Compound & Case & Theory & Remark & Result \\
\hline
the reaction Rh(CH2CHCH2)3* + O* → Rh(CH2CHCH2)2* + CH2CH(CH2)O* on Rh(211) precovered with 7.9 O per nm² & 1.78 nm² cell & optB88-vdW//rev-vdW-DF2 & the same calculation in rev-vdW-DF2 missed its lab check on clean surfaces' barriers; the layer rearranges into a higher form than its reference, and a lower one may exist; the barrier may be far too high, as the path may not begin at the reactant's lowest pose; the surface itself rearranges; only an estimate, as no saddle converged & activation energy relative to the separately adsorbed reactants 2.26 eV \\
thermal ALD of Mo5Si3 on Si-terminated Mo5Si3(110) from MoCl4, then SiH2Cl2 & doses: 10 Pa for 2 s then 100 Pa for 10 s, with 5 s purges & a mean-field microkinetic model on RPBE//rev-vdW-DF2 (worse than guessing on published processes) & this model missed its lab check; some by-products' volatility is assumed; self-limited growth, off the film's composition; the amount may depend on the film's assumed reach & net GPC (Mo, 400 °C) 0.47 atoms/nm²; net GPC (Si, 400 °C) 0.94 atoms/nm² \\